First-principles data

## GaRu4Ti5(110) surface (space group P4/mmm, no. 123), 4.3 Å slab
r2SCAN results
average nearest-neighbor distance: 2.494 Å
geometric slab thickness excluding atomic radii: 2.293 Å
separation of the closest pair of atoms: 2.440 Å

## Pb4SnS4Se (space group Cm), (010) surface, 4.2 Å film
HSE06 results
average nearest-neighbor distance: 2.690 Å
geometric slab thickness excluding atomic radii: 2.345 Å
separation of the closest pair of atoms: 2.613 Å

## HfNi2Ga (space group Fm-3m), (110) surface, 8.5 Å film
r2SCAN results
average nearest-neighbor distance: 2.524 Å
geometric slab thickness excluding atomic radii: 6.636 Å
separation of the closest pair of atoms: 2.501 Å

## Pd8SbSe2(100) surface (space group C2/m, no. 12), 7.0 Å slab
r2SCAN results
average nearest-neighbor distance: 2.596 Å
geometric slab thickness excluding atomic radii: 5.410 Å
separation of the closest pair of atoms: 2.466 Å

## NiY6Br10(010) surface (space group P-1, no. 2), 8.1 Å slab
HSE06 results
average nearest-neighbor distance: 2.768 Å
geometric slab thickness excluding atomic radii: 7.490 Å
separation of the closest pair of atoms: 2.574 Å

## PdYAs(100) surface (space group Pnma, no. 62), 6.9 Å slab
r2SCAN results
average nearest-neighbor distance: 2.633 Å
geometric slab thickness excluding atomic radii: 6.178 Å
separation of the closest pair of atoms: 2.509 Å

## MoZrHf(100) surface (space group I4mm, no. 107), 5.0 Å slab
r2SCAN results
average nearest-neighbor distance: 2.692 Å
geometric slab thickness excluding atomic radii: 3.223 Å
separation of the closest pair of atoms: 2.386 Å

## CdK2O2(010) surface (space group Pbcn, no. 60), 6.1 Å slab
HSE06 results
average nearest-neighbor distance: 2.281 Å
geometric slab thickness excluding atomic radii: 4.921 Å
separation of the closest pair of atoms: 2.110 Å

## TiGeO4 (space group C2/m), (100) surface, 9.3 Å film
HSE06 results
average nearest-neighbor distance: 1.870 Å
geometric slab thickness excluding atomic radii: 7.839 Å
separation of the closest pair of atoms: 1.841 Å

## eta-Ti3N2(11-20) surface, 7.5 Å slab
r2SCAN results
average nearest-neighbor distance: 1.982 Å
geometric slab thickness excluding atomic radii: 5.863 Å
separation of the closest pair of atoms: 1.892 Å

## Mn2ZnC (space group R3m), (11-20) surface, 7.0 Å film
PBEsol results
average nearest-neighbor distance: 2.043 Å
geometric slab thickness excluding atomic radii: 5.669 Å
separation of the closest pair of atoms: 1.849 Å

## BiIn, slab model of the (010) surface, thickness: approx. 8 Å, indexing: ordered cell, substitution: Ga for outermost In
PBEsol results
average nearest-neighbor distance: 3.071 Å
out-of-plane distance between the outermost atoms: 5.357 Å
minimum distance d_min from a substitution site to any atom in the rest of the slab: 3.030 Å